Q: What does r2SCAN+rVV10 give for a surface Ru atom (bonded to 6 Al and 4 Ru, and to Br of the adsorbate; 0.1 Å above the adsorbate-free surface's top heavy atom; one of 2 alike) beside adsorbed atomic Br on RuAl(110) (clean surface) (at a coverage of 1.00/nm²)?
A: The minimum Ru–Al bond length is 2.57 Å, the longest Ru-Al bond distance is 2.66 Å, the minimum bond distance r_min(Ru–Ru) is 2.95 Å, the longest Ru–Ru bond is 3.05 Å and the Ru–Br(ads) bond length is 2.55 Å.